DFT (PBE) predicts that TaSi3C4 (space group Cm) has a density of states within about 0.2 eV of the Fermi level of 0.218 states/eV per atom. DFT-LDA predicts that PtNiGeSi (space group Pm) has a density of states within about 0.2 eV of the Fermi level of 0.289 states/eV per atom.